DFT results

compound	space group	method	D(E) averaged from about 0.2 eV below to about 0.2 eV above E_F [states/eV per atom]
Co2Mn	Cmcm, orthorhombic	DFT-PBEsol	1.173
tin sesquiselenide	P-3m1, trigonal	r2SCAN+rVV10	0.345